{"compound": "calcium gold fluoride (CaAuF5)", "space_group": "P-1", "method": "HSE", "theoretical energy gap [eV]": 4.63}
{"compound": "lanthanum cerium neodymium nitride (La3CeNd2N6)", "space_group": "C2/m", "method": "r²SCAN", "atomic volume [Å³ per atom]": 17.6}